Simulation summary

crystal, space group, case, functional, result
ordered Cd0.8Zn0.2S, R3m, lithium dopant on a zinc site (Li(Zn)), r²SCAN with HSE06 band edges, E(+/0) - E_VBM 0.16 eV; E_CBM - E(+/0) 2.04 eV; E(0/-) - E_VBM 0.35 eV; E_CBM - E(0/-) 1.84 eV
BiSb3Te6, Cm, interstitial H, r²SCAN+rVV10 with HSE06 band edges, E(+/-) - E_VBM 0.34 eV; E_CBM - E(+/-) 0.17 eV